DFT results

HSE06 on r2SCAN+rVV10 geometries gives Si-substituted AlN in the rocksalt structure (cation-site occupancy: 18.8% Si, 6.25% compensating vacancies) (zero external stress, random alloy modelled by one Al36Si9N48 SQS) (remark: this method missed its lab check) a computed band gap (counting any defect levels) of 5.10 eV.
HSE06 ΔSCF predicts that an O atom (bonded to 1 Al at 1.84 Å and 2 Zr at 2.06 to 2.10 Å; 1.7 Å from the defect's centre; 1.3 Å into the amorphous ZrO2 from the interface) at an O vacancy (charge +2; 1.7 Å into the amorphous ZrO2 from the interface) in a stack of amorphous ZrO2 on amorphous Al2O3 (remark: atoms' shifts narrowly missed their lab check; one small model of the interface; includes a wider rearrangement of the stack) has a core-level O 1s binding-energy shift (relative to the mean line inside the amorphous ZrO2 without the defect) of 0.89 eV.
r2SCAN+rVV10 gives the etch step (*Ge)2(*GeH)GeF + HF(g) + H2O(g) → (*Ge)2GeF2 + *GeH2 + H2O(g) (HF breaking the Ge-Ge dimer bond, with H2O as the proton's relay) on dimerized Ge(100)-(2×1) with one terminal Ge-H bond per dimer atom (A_cell = 1.28 nm²) (remark: not checked against measurements) a co-adsorption energy of both molecules before reaction (negative if bound) of -0.99 eV, a reaction energy (from the separated reactants to the separated products) of -0.67 eV, a reaction energy (from the separated reactants to the adsorbed products, before desorption) of -1.02 eV and a desorption energy of the gaseous product of 0.36 eV.
HISS predicts that an Os_{Al} center in corundum (Al2O3) (N↑ − N↓ equivalent to 1 μB at q = -4 and 2 μB at q = -5, higher-lying local minimum at q = -4) (remark: one charge is never the lowest (negative U); the same atoms are lower as another defect; an unsure charge correction; such values missed their lab check) has a vertical photoionization energy (electron release from charge -5) of 4.00 eV and a vertical emission energy if radiative (hole capture at charge -5) of 5.44 eV.